Simulation summary

BrPTi, P$_{Ti}$[0] in a sheet, 36-atom supercell; LDA (remark: doubtful); total spin moment per cell 0.499 Bohr magnetons; maximum atom-resolved spin moment 0.048 Bohr magnetons
Al$_6$GaN$_8$Sc (#12), V$_{Al}$[0] (site 2 of 3), 48-atom supercell; revTPSS (remark: doubtful: the moment doesn't fit the electron count, so bands are partly filled on this k-mesh); total spin moment per cell 1.335 Bohr magnetons; maximum atom-resolved spin moment 0.181 Bohr magnetons
Ga3AlN4 (P3m1), neutral N vacancy (site 2 of 4), under +3% of biaxial strain in the (0001) plane, 32-atom cell; PBEsol (remark: doubtful); total spin moment per cell 0.184 Bohr magnetons; maximum atom-resolved spin moment 0.009 Bohr magnetons
AlGaO$_3$ (#155), Zn$_{Al}$, 1 in every 8 substituted; r²SCAN; total spin moment per cell 1 Bohr magnetons; maximum atom-resolved spin moment 0.131 Bohr magnetons
MgO$_6$V$_2$ (#12), N$_{O}$ (3-fold site), 16.7% N-doped; PBEsol; total spin moment per cell 1 Bohr magnetons; maximum atom-resolved spin moment 0.535 Bohr magnetons
ordered GaSe$_{0.75}$S$_{0.25}$ (#156), V$_{Ga}$[0] (site 4 of 4), 32-atom supercell; PBE+rVV10L (remark: doubtful: the moment doesn't fit the electron count, so bands are partly filled on this k-mesh); total spin moment per cell 0.556 Bohr magnetons; maximum atom-resolved spin moment 0.042 Bohr magnetons
Li3BS3 (Pnma), Be substituting for B, 1 in 4; PBEsol (remark: doubtful); total spin moment per cell 0.197 Bohr magnetons; maximum atom-resolved spin moment 0.035 Bohr magnetons
AuBe5-type ZrNi5 (F-43m), Mo substituting for Zr, 1 in 4; r²SCAN (remark: doubtful); total spin moment per cell 4.656 Bohr magnetons
α-cristobalite O$_2$Si (#92), V$_{Si}$[0], 24-atom supercell; RPBE; total spin moment per cell 4 Bohr magnetons; maximum atom-resolved spin moment 0.768 Bohr magnetons
BaF$_3$Li (#221), F$_{i}$[0], 40-atom supercell; AM05; total spin moment per cell 1 Bohr magnetons; maximum atom-resolved spin moment 0.409 Bohr magnetons
Ge2SiN4 (Cc), neutral N interstitial, 28-atom cell; RPBE; total spin moment per cell 1 Bohr magnetons; maximum atom-resolved spin moment 0.321 Bohr magnetons
AsGa$_4$PSb$_2$ (#6), P$_{i}$[0], 32-atom supercell; LDA; total spin moment per cell 0.981 Bohr magnetons; maximum atom-resolved spin moment 0.384 Bohr magnetons
H$_2$Sr (#225), V$_{H}$[0], 24-atom supercell; PW91 (remark: doubtful: the moment doesn't fit the electron count, so bands are partly filled on this k-mesh); total spin moment per cell 0.778 Bohr magnetons; maximum atom-resolved spin moment 0.016 Bohr magnetons
WMo3Se8 (P-6m2), neutral Mo vacancy (site 1 of 2), 36-atom cell; PBE+D3(BJ) (remark: doubtful: the moment doesn't fit the electron count, so bands are partly filled on this k-mesh); total spin moment per cell 0.721 Bohr magnetons; maximum atom-resolved spin moment 0.108 Bohr magnetons
AlSb$_2$Sc (#160), Ca$_{Sc}$, 1 in every 7 substituted; r²SCAN (remark: doubtful: the moment doesn't fit the electron count, so bands are partly filled on this k-mesh); total spin moment per cell 0.501 Bohr magnetons; maximum atom-resolved spin moment 0.038 Bohr magnetons
Cd$_6$S$_5$Se (#156), As$_{S}$ (site 5 of 5), 6.67% As-doped; PBEsol (remark: doubtful: the moment doesn't fit the electron count, so bands are partly filled on this k-mesh); total spin moment per cell 0.555 Bohr magnetons; maximum atom-resolved spin moment 0.116 Bohr magnetons
scheelite-type GeHfO$_4$, Al$_{Ge}$, 1 in every 4 substituted; PBE; total spin moment per cell 1 Bohr magnetons; maximum atom-resolved spin moment 0.104 Bohr magnetons
BN (#187), V$_{N}$[0] (site 2 of 2), 36-atom supercell; LDA; total spin moment per cell 0.901 Bohr magnetons; maximum atom-resolved spin moment 0.182 Bohr magnetons
Ga$_3$InS$_2$Se$_2$ (#156), P$_{S}$ (next to 3 Ga), 1 in every 8 substituted; PBE+D3(BJ) (remark: doubtful: the moment doesn't fit the electron count, so bands are partly filled on this k-mesh); total spin moment per cell 0.556 Bohr magnetons; maximum atom-resolved spin moment 0.069 Bohr magnetons
AgCuIn$_2$Te$_4$ (#82), Pb$_{In}$ (site 1 of 2), 1 in every 8 substituted; PBEsol (remark: doubtful); total spin moment per cell 0.445 Bohr magnetons; maximum atom-resolved spin moment 0.064 Bohr magnetons
Al$_2$GaInO$_6$ (#146), N$_{O}$ (3-fold site), 16.7% N-doped; PBE; total spin moment per cell 1 Bohr magnetons; maximum atom-resolved spin moment 0.517 Bohr magnetons
Mo$_3$S$_5$Se (#8), Cl$_{S}$ (site 3 of 5), 20% Cl-doped; LDA (remark: doubtful); total spin moment per cell 0.000 Bohr magnetons; maximum atom-resolved spin moment 0.000 Bohr magnetons
CdLi$_2$Mn$_3$O$_8$ (#166), Mg$_{Li}$, 1 in every 4 substituted; PBE; total spin moment per cell 17 Bohr magnetons; maximum atom-resolved spin moment 2.344 Bohr magnetons
beta-N$_4$Si$_3$ (#176), C$_{N}$ (site 1 of 2), 1 in every 16 substituted; LDA (remark: doubtful); total spin moment per cell 0.500 Bohr magnetons; maximum atom-resolved spin moment 0.182 Bohr magnetons